r2SCAN+rVV10//rev-vdW-DF2 gives cyclo[C(CH3)CH2CHCHCHCH] adsorbed on Mo(110) (remark: the same calculation in rev-vdW-DF2 missed its lab check) a formation energy (against CH4(g) and H2(g)) of 5.15 eV.

RPBE//rev-vdW-DF2 predicts that CH₂OH adsorbed on CH₂CHCH₂-precovered Rh(111) with 3.0 CH₂CHCH₂ per nm² (surface cell area 1.01 nm²) (remark: the same calculation in rev-vdW-DF2 missed its lab check on clean surfaces) has a formation energy (against CH4(g), H2O(g) and H2(g)) of 2.28 eV and a change in adsorption energy from the clean surface (positive if weaker) of 0.54 eV.

HISS predicts that an interstitial O2 molecule in amorphous In-Ga-Zn oxide (In:Ga:Zn = 10:1:1) (at a site beside a void where it rests at charge 0 as a triplet O2 molecule, with O bonded to Zn at 2.49 Å, and O bonded to no metal, Fermi level at the conduction band minimum, against O2 gas) (remark: a learned potential made the glass; not checked against measurements, and a related check on crystals missed; without dispersion; one site in one model) has a formation energy (charge 0) of 0.97 eV.

r2SCAN+rVV10//rev-vdW-DF2 predicts that CH3N(CH3)CH2CHN(CH2)CH3 adsorbed on Al/Co-terminated CoAl(110) (remark: the same calculation in rev-vdW-DF2 missed its lab check; the slab's lower magnetic state isn't used) has a formation energy (against CH4(g), NH3(g) and H2(g)) of 5.47 eV.